DFT results

Q: What does r2SCAN give for Ti6Cr6SnGe5 [P-62m]?
A: The largest local moment is 2.53 μ_B, the saturation magnetic polarisation J$_s$ is 0.44 T, the unsigned degree of spin polarisation at E$_F$ is 23 % and the energetic preference for ferromagnetism over the lowest-lying alternative ordering is 118 meV per magnetic atom.

Task: estimate the r2SCAN+U result for Ba$_2$NiPdO$_5$ [C2/m] (remark: the magnetic order is undecided).
Answer: largest local moment 0.99 μ_B, saturation magnetic polarisation J$_s$ 0.02 T, unsigned degree of spin polarisation at E$_F$ 24 % and energetic preference for ferromagnetism over the lowest-lying alternative ordering 1 meV per magnetic atom

Q: What does r2SCAN+U give for CrMoO4 [C2/m]?
A: The largest local moment is 2.36 μ_B, the saturation magnetic polarisation J$_s$ is 0.00 T and the energetic preference for ferromagnetism over the lowest-lying alternative ordering is -26.3 meV per magnetic atom.

Task: estimate the r2SCAN result for Ba3B2 [I4/mmm].
Answer: largest local moment 0.11 μ_B, saturation magnetic polarisation J$_s$ 0.00 T, unsigned degree of spin polarisation at E$_F$ 0.00 % and energetic preference for ferromagnetism over the lowest-lying alternative ordering -19 meV per magnetic atom